{"compound": "orthorhombic SrMg2Ti2O7", "space_group": "No. 44", "system": "at 12 GPa", "method": "PET-OMat-S+D3(BJ) (machine-learned potential)", "atomic volume [Å³ per atom]": 10.3}
{"compound": "monoclinic VTiWSi6", "space_group": "No. 3", "method": "r2SCAN", "calculated energy gap [eV]": 0.00}
{"compound": "tetragonal HfPt2Cu", "space_group": "No. 139", "method": "PBEsol", "elastic-constant Debye temperature TD [K]": 302.6}
{"compound": "Ti3Te2Se", "space_group": "R32", "system": "on the lattice of Zr3Te2Se", "method": "PET-OMat-S (machine-learned potential)", "frequency of the lowest Γ-point optical mode (negative values denote imaginary frequencies) [cm⁻¹]": 80.15}
{"compound": "hexagonal YTaN2", "space_group": "No. 194", "system": "with the lattice vectors of ScTaN2", "method": "TM", "density of states N(E) averaged over approximately EF ± 0.2 eV [states/eV per atom]": 0.034}
{"compound": "tetragonal ScCoFeGe2", "space_group": "No. 119", "system": "-0.75% (001) biaxial strain", "method": "HSE06", "frequency of the lowest Γ-point optical mode (negative values denote imaginary frequencies) [cm⁻¹]": 136.5}
{"compound": "rhombohedral Na2MgHgF6", "space_group": "No. 146", "system": "+0.5% [1-100] uniaxial strain", "method": "HSE06", "calculated direct gap Eg,dir [eV]": 5.082}
{"compound": "Mg2SrO3", "space_group": "P-3m1", "method": "mBEEF", "hole eff. mass (directional harmonic avg.) [m₀]": 0.918}